r2SCAN-D4//rev-vdW-DF2 predicts that solid Sn(C7H5O2)2 (C7H5O2 has SMILES O=c1cccccc1[O-]) (P$\bar{1}$ molecular crystal with 2 formula units in the primitive unit cell) (remark: the same calculation in rev-vdW-DF2 missed its lab check on differences between like compounds) has a static sublimation energy (no vibrations) of 136.5 kJ/mol, a sublimation enthalpy at 298 K (estimated as the static energy minus 2RT) of 131.6 kJ/mol and a D4 dispersion part of the static sublimation energy of 78.3 kJ/mol.
r2SCAN-D4//rev-vdW-DF2 predicts that solid Hf(C8H14NO2)2(OiPr)2 (C8H14NO2 has SMILES CCN(CC)C(=O)C=C(C)[O-]) (molecular crystal, space group P21/c, 4 formula units per primitive cell, hypothetical packing copied from the Zr analogue) (remark: the same calculation in rev-vdW-DF2 missed its lab check on differences between like compounds) has a static sublimation energy (no vibrations) of 163.0 kJ/mol, a sublimation enthalpy at 298 K (estimated as the static energy minus 2RT) of 158.1 kJ/mol and a D4 dispersion part of the static sublimation energy of 95.3 kJ/mol.
r2SCAN+rVV10//rev-vdW-DF2 predicts that the sublimation reaction 1/2 Mo$_2$Cl$_{10}$(s) = MoCl$_5$(g) (molecular solid, orthorhombic Pnma, 4 formula units per unit cell) (remark: the same calculation in rev-vdW-DF2 missed its lab check on differences between like compounds; the crystal's electronic state is unsure) has a static sublimation energy (no vibrations) of 97.8 kJ/mol and a sublimation enthalpy at 298 K of 93.0 kJ/mol.
r2SCAN-D4//rev-vdW-DF2 predicts that the sublimation 1/2 Zr2(NMe2)6I2(s) → ZrC6H18IN3(g) (molecular crystal, space group P-1, 2 formula units per primitive cell) (remark: the same calculation in rev-vdW-DF2 missed its lab check on differences between like compounds) has a static sublimation energy (no vibrations) of 114.2 kJ/mol and a sublimation enthalpy at 298 K (estimated as the static energy minus 2RT) of 109.2 kJ/mol.
rev-vdW-DF2 gives solid In2(C4H10N2O2)(Me)4 (C4H10N2O2 has SMILES CN([O-])CCN(C)[O-]) (molecular crystal, space group Pbcn, 4 formula units per primitive cell, hypothetical packing copied from the Ga analogue) (remark: this method missed its lab check on differences between like compounds; the real compound may be bridged, and far less volatile; this functional's sublimation energies depend on the pseudopotentials) a static sublimation energy (no vibrations) of 108.8 kJ/mol, a sublimation enthalpy at 298 K (estimated as the static energy minus 2RT) of 103.8 kJ/mol, an energy to separate the crystal into unrelaxed molecules of 114.0 kJ/mol and an energy change of a free molecule on relaxing from its shape in the crystal of -5.3 kJ/mol.
r2SCAN+rVV10//rev-vdW-DF2 predicts that solid C8H20GeN2O2 (SMILES CN(C)CC[O][Ge][O]CCN(C)C) (molecular crystal structure, sp. gr. P212121, primitive cell containing 8 f.u.) (remark: the same calculation in rev-vdW-DF2 missed its lab check on differences between like compounds) has a static sublimation energy (no vibrations) of 102.1 kJ/mol and a sublimation enthalpy at 298 K (estimated as the static energy minus 2RT) of 97.2 kJ/mol.
r2SCAN-D4//rev-vdW-DF2 gives solid Ti(C11H19O4)2(NEt2)2 (C11H19O4 has SMILES CC(C)(C)OC(=O)C=C([O-])OC(C)(C)C) (molecular crystal, space group P-1, 4 formula units per primitive cell, an ordered model of a disordered crystal) (remark: the same calculation in rev-vdW-DF2 missed its lab check on differences between like compounds) a static sublimation energy (no vibrations) of 136.6 kJ/mol, a sublimation enthalpy at 298 K (estimated as the static energy minus 2RT) of 131.6 kJ/mol and a D4 dispersion part of the static sublimation energy of 102.9 kJ/mol.
PBE0-D4//rev-vdW-DF2 predicts that solid Mo(iPr-guan)(C3H7N)Cl3 (C3H7N has SMILES CC(C)[N-2]) (P$\bar{1}$ molecular crystal, 2 f.u. per primitive unit cell, hypothetical packing using the W analogue as template, disorder reduced to one ordered configuration) (remark: the same calculation in rev-vdW-DF2 missed its lab check on differences between like compounds) has a static sublimation energy (no vibrations) of 126.2 kJ/mol, a sublimation enthalpy at 298 K (estimated as the static energy minus 2RT) of 121.3 kJ/mol and a D4 dispersion part of the static sublimation energy of 115.7 kJ/mol.
r2SCAN-D4//rev-vdW-DF2 predicts that Be(BH$_4$)$_2$(s) → Be(BH$_4$)$_2$(g) (chain structure, I41cd, Z = 8 (primitive cell)) (remark: the same calculation in rev-vdW-DF2 missed its lab check on differences between like compounds) has a static sublimation energy (no vibrations) of 76.8 kJ/mol, a sublimation enthalpy at 298 K of 70.5 kJ/mol and a D4 dispersion part of the static sublimation energy of 18.2 kJ/mol.
rev-vdW-DF2 predicts that solid Ga(C7H13N)Cl2H (C7H13N has SMILES C1CN2CCC1CC2) (molecular crystal, space group Pbcm, 4 formula units per primitive cell) (remark: this method missed its lab check on differences between like compounds; this functional's sublimation energies depend on the pseudopotentials) has a static sublimation energy (no vibrations) of 111.7 kJ/mol, a sublimation enthalpy at 298 K of 107.0 kJ/mol, an energy to separate the crystal into unrelaxed molecules of 115.6 kJ/mol and an energy change of a free molecule on relaxing from its shape in the crystal of -3.8 kJ/mol.
r2SCAN+rVV10//rev-vdW-DF2 gives the sublimation 1/2 Sn2(OiPr)2Cl2(s) → SnC3ClH7O(g) (molecular crystal, space group P21/c, 2 formula units per primitive cell) (remark: the same calculation in rev-vdW-DF2 missed its lab check on differences between like compounds; the molecule's bonding changes as it leaves the crystal) a static sublimation energy (no vibrations) of 162.8 kJ/mol and a sublimation enthalpy at 298 K of 157.9 kJ/mol.
PBE0-D4//rev-vdW-DF2 gives the sublimation 1/3 Cu3(C5H4F3N2)3(s) → CuC5F3H4N2(g) (C5H4F3N2 has SMILES Cc1cc(C(F)(F)F)n[n-]1) (molecular crystal, space group Cc, 2 formula units per primitive cell) (remark: the same calculation in rev-vdW-DF2 missed its lab check on differences between like compounds) a static sublimation energy (no vibrations) of 322.3 kJ/mol and a sublimation enthalpy at 298 K (estimated as the static energy minus 2RT) of 317.3 kJ/mol.
r2SCAN-D4//rev-vdW-DF2 gives solid Er(iPr-guan)3 (P$\bar{1}$ molecular crystal with 2 formula units in the primitive unit cell) (remark: the same calculation in rev-vdW-DF2 missed its lab check on differences between like compounds) a static sublimation energy (no vibrations) of 131.6 kJ/mol, a sublimation enthalpy at 298 K (estimated as the static energy minus 2RT) of 126.7 kJ/mol and a D4 dispersion part of the static sublimation energy of 99.7 kJ/mol.
r2SCAN+rVV10//rev-vdW-DF2 predicts that the sublimation Ga2(C5H8N3)2(Me)4(s) → Ga2(C5H8N3)2(Me)4(g) (C5H8N3 has SMILES C1CN2CC[N-]C2=N1) (P$\bar{1}$ molecular crystal, 2 f.u. per primitive unit cell, hypothetical packing using the Al analogue as template, disorder reduced to one ordered configuration) (remark: the same calculation in rev-vdW-DF2 missed its lab check on differences between like compounds) has a static sublimation energy (no vibrations) of 151.8 kJ/mol and a sublimation enthalpy at 298 K (estimated as the static energy minus 2RT) of 146.9 kJ/mol.
r2SCAN-D4//rev-vdW-DF2 predicts that solid Si6O7Cl10 (SMILES Cl[Si]1(Cl)O[Si](Cl)(Cl)O[Si]2(Cl)O[Si](Cl)(Cl)O[Si](Cl)(Cl)O[Si](Cl)(O1)O2) (P21/m molecular crystal with 2 formula units in the primitive unit cell) (remark: the same calculation in rev-vdW-DF2 missed its lab check on differences between like compounds) has a static sublimation energy (no vibrations) of 138.5 kJ/mol, a sublimation enthalpy at 298 K (estimated as the static energy minus 2RT) of 133.6 kJ/mol and a D4 dispersion part of the static sublimation energy of 100.4 kJ/mol.
r2SCAN-D4//rev-vdW-DF2 predicts that solid C17H45GeN3Si4 (SMILES CC(C)(C)C1=[N+]([Si](C)(C)C)[Ge-]([N]([Si](C)(C)C)[Si](C)(C)C)[N]1[Si](C)(C)C) (P21/c molecular crystal with 4 formula units in the primitive unit cell) (remark: the same calculation in rev-vdW-DF2 missed its lab check on differences between like compounds) has a static sublimation energy (no vibrations) of 116.3 kJ/mol, a sublimation enthalpy at 298 K (estimated as the static energy minus 2RT) of 111.4 kJ/mol and a D4 dispersion part of the static sublimation energy of 88.5 kJ/mol.